Calculated properties

Q: What does HSE06 give for IrPt3Ge4 (iridium platinum germanide) in Pm?
A: The density of states within about 0.4 eV of the Fermi energy is 0.212 states/eV per atom.